Computed values

α-elemental gallium(010) surface, film thickness 3.9 Å / PBE / surface energy per unit area 0.57 J/m^2 [experiment: Ga (Cmce): mean surface energy = 0.77 J/m² (293 K)]
Pd₆GeSi₂(101̄0) surface (P6̄2m, no. 189), film thickness 5.7 Å / r2SCAN / surface energy per unit area 1.55 J/m^2